Simulation summary

DFT (r2SCAN) predicts that Mg6PdAg2 (space group P-3m1) has a CIELAB lightness of 92, a CIELAB a* (+ red, − green) of -3, a CIE b* of 2 and a chroma in the CIE L*a*b* colour space of 4.
DFT (r2SCAN) predicts that MgSnGe2O6 (space group C2/c) has a Vzz(Ge) of -8.26 ×10²¹ V/m², a η of the EFG at Ge of 0.86, a magnitude of the Ge quadrupole coupling constant of 39.2 MHz and a highest-frequency Ge NQR line of 6.12 MHz.